DFT results

* chromium tantalum niobium silicide (CrTa$_{4}$NbSi$_{6}$) (P2/m): r2SCAN formation energy from the elements 0.0 eV per atom
* Pb$_{4}$P$_{5}$N$_{3}$ (R3): PET-OMat-S (machine-learned potential) minimum optical phonon frequency ω$_{min}$ at the Γ point (imaginary modes negative) 24.49 cm^-1
* magnesium iron chloride (MgFeCl$_{6}$) (R$\bar{3}$), opposite spins on successive (10$\bar{1}$0) layers: SOGGA total magnetic moment per atom 0.0 Bohr magnetons per atom
* lead zirconium selenide (PbZrSe$_{3}$) (Pnma): HSE06 theoretical lowest direct bandgap 1.605 eV